First-principles data

PBE0-D3(BJ)//ωB97X-D3(BJ) gives the gas-phase dissociative electron attachment e⁻ + GaCpMe2 → GaMe2 + Cp⁻ (remark: not checked against measurements) a thermodynamic threshold (T = 0 K) of 1.16 eV.
r2SCAN-D4//ωB97X-D3(BJ) gives the gas-phase electron-impact dissociative ionization e + AlH2I → AlHI⁺ + H + 2e (remark: not checked against measurements) a thermodynamic threshold (T = 0 K) of 10.58 eV.
PBE0-D3(BJ)//ωB97X-D3(BJ) gives the gas-phase dissociative ionization e⁻ + P(NMe2) → P⁺ + NMe2 + 2 e⁻ (remark: not checked against measurements) a thermodynamic threshold (T = 0 K) of 13.32 eV.
ωB97M-V//ωB97X-D3(BJ) gives the F-loss channel forming RhCl2⁻ in DEA to gaseous RhFCl2 (remark: not checked against measurements) a thermodynamic threshold (T = 0 K) of -0.65 eV.
ωB97M-V//ωB97X-D3(BJ) predicts that the gas-phase dissociative electron attachment e⁻ + SnMe3(CF3) → SnMe3⁻ + CF3 (remark: not checked against measurements) has a thermodynamic threshold (T = 0 K) of 1.57 eV.
CCSD(T)//ωB97X-D3(BJ) predicts that the gas-phase dissociative electron attachment e⁻ + AlH2(OSiH3) → AlH(OSiH3) + H⁻ (remark: not checked against measurements) has a thermodynamic threshold (T = 0 K) of 2.88 eV.
ωB97M-V//ωB97X-D3(BJ) gives electron-impact cracking of RhH(PF3) gas to RhH⁺ + PF3 + 2e⁻ (remark: not checked against measurements; unsure, as CCSD(T) disagrees) a thermodynamic threshold (T = 0 K) of 10.17 eV.
ωB97M-V//ωB97X-D3(BJ) predicts that the gas-phase dissociative electron attachment e⁻ + Ru(Me-amd)(CO) → Ru(CO)⁻ + Me-amd (Me-amd: N,N'-dimethylacetamidinato) (remark: not checked against measurements) has a thermodynamic threshold (T = 0 K) of 2.51 eV.
r2SCAN-D4//ωB97X-D3(BJ) predicts that the gas-phase dissociative ionization e⁻ + GaMe3(NHMe2) → GaMe2(NHMe2) + CH3⁺ + 2 e⁻ (remark: not checked against measurements) has a thermodynamic threshold (T = 0 K) of 13.24 eV.
B2GP-PLYP-D3(BJ)//ωB97X-D3(BJ) predicts that the gas-phase dissociative ionization e⁻ + LaCl2(NMe2) → LaCl(NMe2)⁺ + Cl + 2 e⁻ (remark: not checked against measurements) has a thermodynamic threshold (T = 0 K) of 10.51 eV.
PBE0-D3(BJ)//ωB97X-D3(BJ) predicts that the gas-phase dissociative ionization e⁻ + Ti(allyl)Cl3 → Ti(allyl)Cl2⁺ + Cl + 2 e⁻ (remark: not checked against measurements) has a thermodynamic threshold (T = 0 K) of 11.08 eV.
ωB97M-V//ωB97X-D3(BJ) predicts that the gas-phase dissociative ionization e⁻ + HfCl3(acac) → HfCl3 + acac⁺ (rearranged) + 2 e⁻ (acac: acetylacetonato) (remark: not checked against measurements) has a thermodynamic threshold (T = 0 K) of 13.87 eV.
PBE0-D3(BJ)//ωB97X-D3(BJ) predicts that the gas-phase dissociative ionization e⁻ + NbEtCl4 → NbCl4 + C2H5⁺ + 2 e⁻ (remark: not checked against measurements) has a thermodynamic threshold (T = 0 K) of 9.67 eV.
PBE0-D3(BJ)//ωB97X-D3(BJ) gives the dipolar dissociation (DD) channel e⁻ + POCl → Cl⁻ + [PO]⁺ + e⁻ (gas phase) (remark: not checked against measurements) a thermodynamic threshold (T = 0 K) of 8.88 eV.
B2GP-PLYP-D3(BJ)//ωB97X-D3(BJ) predicts that the gas-phase ion-pair formation e⁻ + NH2Cl → NH2⁺ + Cl⁻ + e⁻ (remark: not checked against measurements) has a thermodynamic threshold (T = 0 K) of 10.01 eV.
r2SCAN-D4//ωB97X-D3(BJ) gives the gas-phase dissociative electron attachment e⁻ + Ni(EtCp)H → Ni(EtCp)⁻ + H (remark: not checked against measurements; a ground state's spin is unsure) a thermodynamic threshold (T = 0 K) of 2.33 eV.